DFT-r2SCAN gives Cd substituting for Ag (next to 6 Ag and 6 Cu) in NiAg2Cu5 [R3m] (25% Cd) a density of states within about 0.4 eV of the Fermi level of 0.431 states/eV per atom.